DFT results

[r²SCAN] LaAu₂F₈ (I422): mean atomic volume = 16.6 Å3/atom
[r²SCAN] Sc2Co2Sn (Cmmm): mean atomic volume = 17.5 Å3/atom
[r²SCAN] Ca₆Ag₂Ga (Fmmm): mean atomic volume = 30.6 Å3/atom
[r²SCAN] Mg6InSn12 (R-3): mean atomic volume = 25.6 Å3/atom